Calculated properties

With r2SCAN, we obtain for tetragonal strontium platinum indium silicide Sr<sub>2</sub>Pt<sub>3</sub>InSi<sub>4</sub> (P-4m2, No. 115) a NN Pt–Si separation of 2.43 Å, a NN In–Si separation of 2.66 Å and a NN Sr–Si separation of 3.24 Å. Calculations on Zr2Rh5In (Pbam) with r2SCAN yield a NN Zr–Rh separation of 2.69 Å, a NN Rh–In separation of 2.72 Å and a smallest rhodium–rhodium separation d<sub>min</sub> of 2.79 Å. Calculations on monoclinic cobalt germanide Co<sub>2</sub>Ge<sub>3</sub> (C2/c, No. 15) with r2SCAN yield a NN Co–Ge separation of 2.26 Å. With r²SCAN+U, we obtain for orthorhombic strontium ytterbium manganese oxide Sr<sub>3</sub>YbMn<sub>2</sub>O<sub>8</sub> (Amm2, No. 38) a NN Mn–O separation of 1.90 Å, a NN Yb–O separation of 2.36 Å and a NN Sr–O separation of 2.39 Å. Calculations on orthorhombic scandium rhodium boride Sc<sub>3</sub>RhB<sub>7</sub> (Cmcm, No. 63) with r2SCAN yield a smallest boron–boron separation d<sub>min</sub> of 1.76 Å, a NN Rh–B separation of 2.24 Å and a NN Sc–B separation of 2.46 Å. With r2SCAN, we obtain for hexagonal Ti-Al compound TiAl<sub>5</sub> (P6<sub>3</sub>22, No. 182) a smallest aluminum–aluminum separation d<sub>min</sub> of 2.81 Å and a NN Ti–Al separation of 2.81 Å. Calculations on Hf<sub>2</sub>Eu<sub>2</sub>O<sub>7</sub> pyrochlore with r2SCAN yield a NN Hf–O separation of 2.07 Å and a NN Eu–O separation of 2.29 Å. With r²SCAN+rVV10, we obtain for rhombohedral PrHI<sub>2</sub> (R3m, No. 160) a NN Pr–H separation of 2.39 Å and a NN Pr–I separation of 3.23 Å. With r2SCAN, we obtain for monoclinic OsCa<sub>2</sub>IO<sub>6</sub> (C2/m, No. 12) a NN Os–O separation of 1.86 Å, a NN I–O separation of 2.15 Å and a NN Ca–O separation of 2.32 Å. With r2SCAN, we obtain for hexagonal La-Zn-In compound LaZnIn (P6<sub>3</sub>/mmc, No. 194) a NN La–Zn separation of 2.98 Å and a smallest indium–indium separation d<sub>min</sub> of 3.28 Å. With r2SCAN, we obtain for monoclinic La-Y-Ga compound La<sub>6</sub>YGa<sub>2</sub> (C2/m, No. 12) a NN Y–Ga separation of 3.05 Å, a NN La–Ga separation of 3.21 Å and a smallest lanthanum–lanthanum separation d<sub>min</sub> of 3.35 Å. Calculations on Tl3MnSn2Te6 (C2/m) with r²SCAN+rVV10 yield a NN Mn–Te separation of 2.87 Å, a NN Sn–Te separation of 3.04 Å and a NN Tl–Te separation of 3.28 Å. Calculations on tetragonal copper iron chromium sulfide CuFe<sub>3</sub>Cr<sub>8</sub>S<sub>16</sub> (P-4m2, No. 115) with r2SCAN yield a NN Fe–S separation of 2.28 Å, a NN Cu–S separation of 2.29 Å and a NN Cr–S separation of 2.39 Å. Calculations on V2Fe3Al (Cmmm) with r2SCAN yield a NN V–Fe separation of 2.45 Å and a NN Fe–Al separation of 2.51 Å. With r²SCAN+rVV10, we obtain for Bi2SnS4 (C2/m) a NN Bi–S separation of 2.74 Å and a NN Sn–S separation of 2.88 Å. Calculations on CsPuH2Cl8 (P-1) with r²SCAN+rVV10 yield a NN H–Cl separation of 1.30 Å, a NN Pu–Cl separation of 2.49 Å and a NN Cs–Cl separation of 3.62 Å. Calculations on hexagonal magnesium platinum aluminum silicide Mg<sub>4</sub>Pt<sub>2</sub>AlSi (P-6m2, No. 187) with r2SCAN yield a NN Pt–Al separation of 2.49 Å, a NN Pt–Si separation of 2.49 Å, a smallest magnesium–magnesium separation d<sub>min</sub> of 2.81 Å and a NN Mg–Pt separation of 2.84 Å. Calculations on CaLaTiO4 (Aem2) with r²SCAN+U yield a NN Ti–O separation of 1.98 Å, a NN La–O separation of 2.26 Å and a NN Ca–O separation of 2.28 Å. Calculations on rhombohedral hafnium gold carbide Hf<sub>2</sub>AuC (R-3m, No. 166) with r2SCAN yield a NN Hf–C separation of 2.29 Å and a NN Hf–Au separation of 2.93 Å. With r²SCAN+rVV10, we obtain for triclinic C<sub>18</sub>H<sub>17</sub>FO<sub>2</sub>S (P-1, No. 2) a NN C–H separation of 1.08 Å, a NN C–F separation of 1.35 Å, a NN C–O separation of 1.36 Å, a smallest carbon–carbon separation d<sub>min</sub> of 1.37 Å and a NN O–S separation of 1.50 Å. Calculations on orthorhombic CsCmNb<sub>2</sub>O<sub>7</sub> (Pmc2<sub>1</sub>, No. 26) with r2SCAN yield a NN Nb–O separation of 1.76 Å, a closest curium–oxygen separation of 2.32 Å and a NN Cs–O separation of 2.99 Å. With r2SCAN, we obtain for La2MgNi3Ge4 (P-4m2) a NN Ni–Ge separation of 2.41 Å, a NN Mg–Ge separation of 2.60 Å and a NN La–Ge separation of 3.20 Å. With r2SCAN, we obtain for tetragonal Ca-La-Al compound CaLa<sub>2</sub>Al (P4/mmm, No. 123) a NN La–Al separation of 3.25 Å and a smallest calcium–calcium separation d<sub>min</sub> of 3.71 Å. Calculations on monoclinic thallium chromium plutonium selenide Tl<sub>3</sub>CrPu<sub>2</sub>Se<sub>6</sub> (C2/m, No. 12) with r²SCAN+rVV10 yield a NN Cr–Se separation of 2.61 Å, a NN Pu–Se separation of 2.89 Å and a NN Tl–Se separation of 3.23 Å. With r2SCAN, we obtain for tetragonal scandium vanadium ruthenium silicide Sc<sub>2</sub>VRu<sub>5</sub>Si<sub>2</sub> (P4/mbm, No. 127) a NN Ru–Si separation of 2.34 Å, a NN V–Ru separation of 2.59 Å and a NN Sc–Si separation of 2.73 Å. Calculations on orthorhombic V-Al compound V<sub>11</sub>Al (Immm, No. 71) with r2SCAN yield a smallest vanadium–vanadium separation d<sub>min</sub> of 2.55 Å and a NN V–Al separation of 2.67 Å. With r2SCAN, we obtain for monoclinic molybdenum chromium carbide MoCrC (P2<sub>1</sub>/c, No. 14) a NN Cr–C separation of 2.01 Å and a NN Mo–C separation of 2.08 Å. With r²SCAN+rVV10, we obtain for triclinic C<sub>3</sub>H<sub>10</sub>Cl<sub>2</sub>N<sub>2</sub>O<sub>4</sub> (P-1, No. 2) a NN H–N separation of 1.02 Å, a NN C–H separation of 1.08 Å, a smallest nitrogen–nitrogen separation d<sub>min</sub> of 1.44 Å, a NN O–Cl separation of 1.44 Å and a NN C–Cl separation of 1.76 Å. With r²SCAN+rVV10, we obtain for monoclinic YbSbI<sub>6</sub> (C2, No. 5) a NN Sb–I separation of 3.00 Å and a NN Yb–I separation of 3.01 Å. Calculations on Hf2ZrSn (Cmcm) with r2SCAN yield a NN Zr–Sn separation of 2.94 Å and a smallest hafnium–hafnium separation d<sub>min</sub> of 2.97 Å. With r2SCAN, we obtain for triclinic Ni-Rh-Ir compound NiRh<sub>3</sub>Ir (P-1, No. 2) a smallest rhodium–rhodium separation d<sub>min</sub> of 2.59 Å and a NN Ni–Ir separation of 2.60 Å. With r2SCAN, we obtain for adamite (Zn<sub>2</sub>AsO<sub>5</sub>H) a NN H–O separation of 0.97 Å, a NN As–O separation of 1.69 Å and a NN Zn–O separation of 2.01 Å.